Formula	Symmetry	Method	GH [GPa]	VRH-averaged elastic modulus E [GPa]	Stiffness matrix element C11 [GPa]	Stiffness matrix element C12 [GPa]	Stiffness matrix element C13 [GPa]	Stiffness matrix element C33 [GPa]
ordered Rb0.5K0.5MgSb	P4mm, no. 99	DFT-r2SCAN	14.60	36.27	56.54	7.63	13.57	32.75
Sr2Pd3CuZn4	P-4m2	PET-MAD-S 1.6 (machine-learned potential)	16.44	45.80	102.6	40.63	65.31	96.90